Computed values

Task: estimate the PBEsol result for a sheet of CaCl2 (-1.5% uniaxial strain in its plane, at right angles to a shortest lattice vector) (remark: doubtful).
Answer: direction-averaged hole mass m_h (harmonic mean) 3.016 m_e

Q: What does r2SCAN give for CuAu-ordered Ga0.5Al0.5N in P-4m2, no. 115 (-3% uniaxial strain along [001], other dimensions held)?
A: The calculated E_g is 3.63 eV.